Computed values

With r2SCAN+SOC, we obtain for In$_4$Al$_3$N$_7$ (I$\bar{4}$m2, no. 119) a calculated maximum gap around the Fermi energy of 1.150 eV and a calculated highest occupied to lowest unoccupied eigenvalue gap of 1.150 eV. Calculations on an Ag-for-Cu substitution (AgCu) (next to 1 Cu, 2 Hf and 4 Te) in Cu$_2$HfTe$_3$ (P$\bar{1}$, no. 2) (1 in 8) with mBJ yield a calculated maximum gap around the Fermi energy of 0.428 eV and a calculated highest occupied to lowest unoccupied eigenvalue gap of 0.428 eV.